Ag2Ga2TeS3 in #5, V_Ag^{0} center by r2SCAN+rVV10 -> change of the net moment by a vacancy 0.00 μB